Simulation summary

According to rev-vdW-DF2, Si-terminated NbSi$_{2}$(10-12) with one Si atom in the surface plane replaced by Pt has a signed vertical distance of Pt above the clean slab's top atoms of 0.22 Å, an off-center displacement of Pt of 0.24 Å, a Pt–Nb nearest-neighbour distance of 2.68 Å, a Pt–Si nearest-neighbour distance of 2.68 Å, a Bader charge of the platinum atom of -0.88 e and a Δr$_{max}$ (host atoms) of 0.11 Å.
According to LAK + Boltzmann transport with a constant mean free path, orthorhombic YPdZn (#62) (r2SCAN structure, axes b < a < c) (remark: not checked against measurements) has a three-axis-averaged transverse orbital Δρ/ρ(0) at Bℓ = 100 T nm (ℓ the mean free path) of 1.8 %, a three-axis-averaged transverse orbital Δρ/ρ(0) at Bℓ = 1000 T nm (ℓ the mean free path) of 46 %, a longitudinal orbital magnetoresistance Δρ/ρ at Bℓ = 100 T nm, averaged over three axes of 0.92 % and a longitudinal orbital magnetoresistance Δρ/ρ at Bℓ = 1000 T nm, averaged over three axes of 18 %.
At the ωB97M-V without VV10//ωB97X-D3(BJ) level, gaseous YHCl2 (name: dichlorohydridoyttrium) (remark: not checked against measurements) shows a static isotropic electronic polarizability α$_{iso}$ of 10.4 Å³.
According to r²SCAN ΔSCF on r²SCAN+rVV10 geometries, a surface O atom (bonded to H and Si, and to Hf of the adsorbate; 0.1 Å below the adsorbate-free surface's top heavy atom) beside the adsorbed product of the step O-Hf(NEtMe)3* + H → O-Hf(NEtMe)2* + HNEtMe (earlier: Hf(NEtMe)4 binds at O-H and loses NEtMe as HNEtMe) on α-cristobalite SiO$_{2}$(101) with 4.9 Q³ silanols/nm² (coverage 0.61 per nm²) (remark: its lab check passed, but had no case like this; the product may have lower forms; less sure, as electrons probably drifted into a level that the hole pulls down) has an O 1s core ionization energy (relative to the vacuum level of the surface with no adsorbate, calibrated using one experimental peak) of 539.04 eV, an E$_{B}$(O 1s) − E$_{B}$(substrate O 1s) of 1.07 eV and a final-state contribution to the O 1s core-level shift relative to the substrate peak of -0.10 eV.